Computed values

[r²SCAN] tetragonal CrIrAl5 (space group P4/mmm, #123): electrons per atom (filled shells, Cr 3d) = 5.2, band centre from the Fermi level (filled shells, Cr 3d) = -2.20 eV, electrons per atom (filled shells, Ir 5d) = 8.3, band centre from the Fermi level (filled shells, Ir 5d) = -3.83 eV, electrons per atom (filled shells, Al 3p) = 2.2, band centre from the Fermi level (filled shells, Al 3p) = -4.16 eV
[r²SCAN] monoclinic La6Ge2C (space group P2_1/c, #14): electrons per atom (filled shells, Ge 4p) = 3.0, band centre from the Fermi level (filled shells, Ge 4p) = -1.69 eV, electrons per atom (filled shells, C 2p) = 3.0, band centre from the Fermi level (filled shells, C 2p) = -1.99 eV
[r2SCAN+rVV10] In2SiS3 (space group P-1): electrons per atom (filled shells, In 5s) = 1.7, band centre from the valence band top (filled shells, In 5s) = -3.67 eV, electrons per atom (filled shells, In 5p) = 1.1, electrons per atom (filled shells, Si 3p) = 2.2, electrons per atom (filled shells, S 3p) = 4.6, band centre from the valence band top (filled shells, S 3p) = -3.89 eV
[r²SCAN] tetragonal Sc4RhPd3 (space group P4/mmm, #123): electrons per atom (filled shells, Sc 3d) = 1.7, band centre from the Fermi level (filled shells, Sc 3d) = -2.56 eV, electrons per atom (filled shells, Rh 4d) = 8.4, band centre from the Fermi level (filled shells, Rh 4d) = -2.97 eV, electrons per atom (filled shells, Pd 4d) = 9.3, band centre from the Fermi level (filled shells, Pd 4d) = -3.72 eV
[r²SCAN] tetragonal LaPt2As2 (space group P4/nmm, #129): electrons per atom (filled shells, La 5d) = 2.1, band centre from the Fermi level (filled shells, La 5d) = -3.11 eV, electrons per atom (filled shells, La 4f) = 0.2, band centre from the Fermi level (filled shells, La 4f) = -2.08 eV, electrons per atom (filled shells, Pt 5d) = 8.8, band centre from the Fermi level (filled shells, Pt 5d) = -3.87 eV
[r²SCAN] trigonal Cs2SeF6 (space group P-3m1, #164): electrons per atom (filled shells, Cs 5p) = 6.0, band centre from the valence band top (filled shells, Cs 5p) = -5.95 eV, electrons per atom (filled shells, Se 4p) = 1.7, band centre from the valence band top (filled shells, Se 4p) = -6.16 eV, electrons per atom (filled shells, F 2p) = 5.5, band centre from the valence band top (filled shells, F 2p) = -3.12 eV
[r²SCAN] triclinic Ni5Pt7 (space group P-1, #2): electrons per atom (filled shells, Ni 3d) = 8.7, band centre from the Fermi level (filled shells, Ni 3d) = -2.15 eV, electrons per atom (filled shells, Pt 5d) = 9.0, band centre from the Fermi level (filled shells, Pt 5d) = -3.71 eV
[r2SCAN+rVV10] triclinic La6CoI10 (space group P-1, #2): electrons per atom (filled shells, La 5d) = 2.0, band centre from the valence band top (filled shells, La 5d) = -2.71 eV, electrons per atom (filled shells, La 4f) = 0.2, band centre from the valence band top (filled shells, La 4f) = -2.34 eV, electrons per atom (filled shells, Co 3d) = 7.7, band centre from the valence band top (filled shells, Co 3d) = -1.90 eV
[r²SCAN] monoclinic BaMg3In9 (space group C2/m, #12): electrons per atom (filled shells, Ba 5p) = 6.0, band centre from the Fermi level (filled shells, Ba 5p) = -14.24 eV, electrons per atom (filled shells, In 5s) = 1.4, band centre from the Fermi level (filled shells, In 5s) = -5.06 eV, electrons per atom (filled shells, In 5p) = 2.2, band centre from the Fermi level (filled shells, In 5p) = -3.14 eV
[r²SCAN] tetragonal PrCoGe3 (space group I4mm, #107): electrons per atom (filled shells, Pr 5d) = 2.3, band centre from the Fermi level (filled shells, Pr 5d) = -3.25 eV, electrons per atom (filled shells, Co 3d) = 8.0, band centre from the Fermi level (filled shells, Co 3d) = -1.94 eV, electrons per atom (filled shells, Ge 4s) = 1.4, band centre from the Fermi level (filled shells, Ge 4s) = -8.71 eV
[r²SCAN] hexagonal Zr2PdPtGa2 (space group P-6m2, #187): electrons per atom (filled shells, Zr 4d) = 3.0, band centre from the Fermi level (filled shells, Zr 4d) = -2.49 eV, electrons per atom (filled shells, Pd 4d) = 9.2, band centre from the Fermi level (filled shells, Pd 4d) = -3.67 eV, electrons per atom (filled shells, Pt 5d) = 8.9, band centre from the Fermi level (filled shells, Pt 5d) = -3.94 eV
[r²SCAN] monoclinic Sc8CuGa2 (space group C2/m, #12): electrons per atom (filled shells, Ga 4p) = 2.9, band centre from the Fermi level (filled shells, Ga 4p) = -2.02 eV